monoclinic indium gallium zinc oxide (InGaZnO$_4$) (space group P2/m), $\mathrm{Va_{Ga}}$-$\mathrm{Sn_{Ga}}$ complex, Ga and Zn ordered in rows, charge -1, spin 1/2, about C1 symmetry, nucleus: O with 1 Ga at 1.88 Å and 1 Zn at 1.99 Å, with the most spin / r²SCAN on HSE06 geometries (remark: this charge is never the stable one) / C$_Q$(¹⁷O): -10.5 MHz / integrated spin magnetization in the atom's Voronoi volume: 0.669 electrons
amorphous SiO$_2$ bearing 4.1 OH groups per square nanometer, N atom (in C11H24N3Zr; bonded to H, 2 C and Zr; donating an H bond to O) of reacted ZrCp(NMe2)3 (turned into C11H24N3Zr (with H from the slab, on O)), at a coverage of 0.69/nm² / HSE06 ΔSCF on r²SCAN+rVV10 geometries (remark: not checked against measurements; one small patch, and a learned potential made the glass; the surface is metastable, as it has a lower form; other products may be lower) / N 1s core-level shift relative to N bonded to 2 C and Zr in gas-phase ZrCp(NMe2)3: 1.92 eV
diamond cubic Si (space group Fd-3m), Mn on Si's site, charge -1, spin 2, about Cs symmetry, nucleus: Si with 4 Si at 2.33 to 2.36 Å, 3.87 Å from the atom with the most spin, mean of 2 alike / DD-PBE0 on HSE06 geometries (remark: may be spin-contaminated; the isotropic part lacks core polarization) / isotropic ²⁹Si hyperfine parameter A$_{iso}$: -4.77 MHz / b(²⁹Si) (A∥ = a + 2b): -0.38 MHz